First-principles data

Crystal  Case  Theory  Incipient Si–I bond distance [Å]  Mayer bond order between the bond-forming Si and I atoms
the transition state of the gas-phase ligand exchange TaI5 + SiCl4 → TaClI4 + SiCl3I  singlet path  ωB97X-D3(BJ)  2.66  0.72